MgMn2F6 in R-3, rhombohedral, (0001)-oriented surface, 5.1 Å slab
functional: PBEsol+DMFT
calculated energy gap: 7.05 eV

Zn3TlInSe6 in R3
functional: PET-OMat-S+D3(BJ) (machine-learned potential)
Voigt–Reuss–Hill shear modulus: 20.25 GPa
VRH-averaged elastic modulus E: 52.15 GPa
elastic stiffness constant C11: 74.57 GPa
elastic stiffness constant C12: 33.15 GPa
elastic stiffness constant C13: 17.96 GPa
elastic stiffness constant C33: 81.07 GPa

Zr5Pb3Se in P63/mcm, hexagonal
functional: DFT-r2SCAN
lattice parameter a: 8.713 angstrom
lattice parameter c: 6.121 angstrom

ZrNbW2N4 in P-6m2, hexagonal
functional: DFT-r2SCAN
heat of formation: -0.81 eV/atom

Hf2NbTe6, neutral vacant tellurium site (next to 1 Hf and 2 Nb) in a sheet, relative to the pure elements, supercell of 27 atoms
functional: PET-MAD-S 1.6 (machine-learned potential)
defect formation enthalpy ΔH_f: 1.73 eV

InGa4P5 in R3m, (11-20) surface, 7.8 Å film
functional: DFT-r2SCAN
surface energy per unit area: 0.80 J m⁻²

Al4B3P3As4 in R3m, rhombohedral
functional: DFT-HSE06
calculated maximum bandgap in the neighbourhood of the Fermi energy: 1.251 eV
calculated energy gap between occupied and unoccupied states: 1.251 eV

YScAsTe in R3m, rhombohedral, (11-20)-oriented surface, 8.0 Å slab
functional: DFT-r2SCAN
work function Φ: 3.44 eV

ZrPt2Si2 in P4/nmm, tetragonal, neutral zirconium self-interstitial, relative to the pure elements, supercell of 40 atoms
functional: MACE-MPA-0 (machine-learned potential)
remark: doubtful
defect formation enthalpy ΔH_f: 3.06 eV

PbCd5Se6 in R3, rhombohedral, neutral selenium self-interstitial, relative to the pure elements, supercell of 24 atoms
functional: DFT-HSE06
defect formation enthalpy ΔH_f: 1.11 eV

Sc5Co2In4 in Pbam, (100) surface, 11.2 Å film
functional: SG4
work function Φ: 3.51 eV

RuNi2Cu2Al5 in P4/mmm, tetragonal, (110)-oriented surface, 6.3 Å slab
functional: PET-OMat-S (machine-learned potential)
surface energy per unit area: 1.47 J m⁻²

Mg5In in Amm2, orthorhombic
functional: SevenNet-0 (machine-learned potential)
atomic volume: 23.2 Å³/atom

indium arsenate in I41/amd, tetragonal, (110)-oriented surface, 9.7 Å slab
functional: MACE-MPA-0+D3(BJ) (machine-learned potential)
surface energy per unit area: 0.75 J m⁻²

CuAgCd4Ga2Se8 in Pm, monoclinic
functional: DFT-r2SCAN
atomic volume: 26.1 Å³/atom

CsCl-type iron monosilicide, germanium-on-iron substitution, 1 of 16 replaced
functional: rSCAN
remark: doubtful: it includes the strain energy of another functional's geometry
ΔE_sub: 5.43 eV

Ba4Sb3 in I-43d, Cs substituting for Ba, 1 in 16
functional: DFT-PBEsol
ΔE_sub: 1.99 eV

MnPt5P in P4/mmm, tetragonal, neutral vacant manganese site, relative to the pure elements, supercell of 28 atoms
functional: PET-OMat-S (machine-learned potential)
defect formation enthalpy ΔH_f: 2.14 eV

SrAu2Ge2 in P4/nmm, tetragonal, (110)-oriented surface, 4.4 Å slab
functional: DFT-r2SCAN
mean distance to the closest neighbouring atom: 2.606 angstrom
distance between the top and bottom atomic planes of the slab: 2.756 angstrom
shortest interatomic distance: 2.418 angstrom

Ca4Ag3Bi8 in P-4m2, neutral Bi vacancy (site 1 of 4), 30-atom cell, from the pure elements
functional: BEEF-vdW
remark: doubtful: it includes the strain energy of another functional's geometry
defect formation enthalpy ΔH_f: 0.09 eV

Mg2CoSn in P63/mmc, hexagonal, (11-20)-oriented surface, 8.8 Å slab
functional: DFT-HSE06
calculated energy gap: 0.00 eV

Ba2NiSi3 in P-62m, Sb substituting for Si (site 1 of 2), 1 in 18
functional: DFT-HSE06
density of states within about 0.4 eV of the Fermi energy: 0.281 states/eV per atom

Ge4Si3 in I-4m2, tetragonal, neutral vacant silicon site (site 1 of 3), Si-rich limit, 70-atom supercell
functional: DFT (LDA)
remark: doubtful: it includes the strain energy of another functional's geometry
defect formation enthalpy ΔH_f: 3.17 eV

GdCu2Si2 in I4/mmm, tetragonal, (100)-oriented surface, 5.9 Å slab
functional: DFT-PBEsol
net spin moment: 1.43 Bohr magnetons per atom